First-principles data

SiO2 (amorphous, densified), one Xe atom, at one cell's bottleneck, in a ring of 8 Si and 8 O atoms, centred 1.69 Å from the nearest atom of the undisturbed glass, closest contact Xe to O 2.70 Å, at the transition state by r2SCAN+rVV10 (remark: the glass is a bond-switching model) → harmonic wavenumber of the guest with the glass held still (highest mode) 190 cm-1, harmonic wavenumber of the guest with the glass held still (2nd highest mode) 130 cm-1